DFT results

## Ta2WRe [Fm-3m], (110) surface
r2SCAN results
workfunction: 4.7 eV

## cubic ZrPd6Bi [#225]
r2SCAN results
formation energy: -0.5 eV/atom

## D022 NbPd3 [I4/mmm]
PBEsol results
K_0: 228 GPa

## BiTeS [P21/c]
r²SCAN+rVV10 results
volume per atom: 30 Å^3/atom

## Ca2Cu2Ag [Cmmm], neutral Cu vacancy, Cu-rich
r2SCAN results
E_f: 0.4 eV

## triclinic Cu16InAl15Se24S8 [#1]
B3LYP results
formation energy: -0.9 eV/atom

## monoclinic CaSc2Te4 [#10]
HSE06 results
calculated E_g (direct): 0.87 eV
calculated band-gap energy (incl. SOC): 0.56 eV

## tetragonal Zn2OS(101) slab [#122]
r²SCAN+rVV10 results
surface energy per unit area: 1.0 J m⁻²

## rhombohedral DyH2I [#166]
optB86b-vdW results
remark: 4f moments left out
net spin moment: 0.0 Bohr magnetons per atom

## B1 SrTe, anion: Te
r2SCAN results
hydrolysis energy (forming H2Te): 0.24 eV per H₂O

## Zr3Ti2Ga3 [P63/mcm], (11-22) surface
r²SCAN+rVV10 results
surface energy per unit area: 2.1 J m⁻²

## CuTiF6 [P-1]
HSE06 results
calculated E_g (direct): 4.72 eV
ρ_calc: 3.29 g/cm3
energy relative to competing phases: -32 meV/atom

## YCu4Si2 [P42/mnm]
r2SCAN results
formation energy: -0.4 eV/atom

## tetragonal Y2Cu2Ag(001) slab [#127]
r²SCAN+rVV10 results
surface energy per unit area: 1.4 J m⁻²

## tetragonal NiPd4 [#139]
r2SCAN results
volume per atom: 14 Å^3/atom

## PrNiSi2 [Cmcm]
r2SCAN results
remark: 4f moments left out
net spin moment: 0.0 Bohr magnetons per atom